Simulation summary

compound, method, electron barrier from the first layer into the second [eV], hole barrier from the first layer into the second [eV], calculated first layer's gap [eV], calculated second layer's gap [eV]
InAlP (In fraction 0.6875)/InGaAs (In fraction 0.1875) heterojunction (substrate: GaAs(001)), HSE06 with spin–orbit coupling, -0.478, -0.625, 2.137, 1.035
SiGe (Ge fraction 0.5)/SiGe (Ge fraction 0.21875) heterojunction (substrate: Si0.5Ge0.5(001)), HSE06 with spin–orbit coupling, -0.259, 0.162, 0.968, 0.870